First-principles data

We ran DFT-r2SCAN on AuScO2 (R-3m) and found that its theoretical density is 8.24 g/cm³, its energy relative to the most stable decomposition products is 18 meV atom⁻¹ and its E$_{coh}$ is 5.71 eV/atom.
When LaPtIn (Pnma) is calculated with DFT-PBE, the theoretical density is 10.22 g/cm³, the energy relative to the most stable decomposition products is 22 meV atom⁻¹, the E$_{coh}$ is 4.98 eV/atom and the total DOS at the Fermi energy is 0.52 per eV per atom.
When La$_4$Co$_4$O$_{11}$ (lanthanum cobalt oxide) (Pm) is calculated with DFT-r2SCAN, the theoretical density is 7.09 g/cm³, the energy relative to the most stable decomposition products is 55 meV atom⁻¹ and the E$_{coh}$ is 5.98 eV/atom.
We ran DFT-PBE on CsRh2Te2 (I4/mmm) and found that its theoretical density is 6.96 g/cm³, its energy relative to the most stable decomposition products is 57 meV atom⁻¹, its E$_{coh}$ is 3.85 eV/atom and its total DOS at the Fermi energy is 1.16 per eV per atom.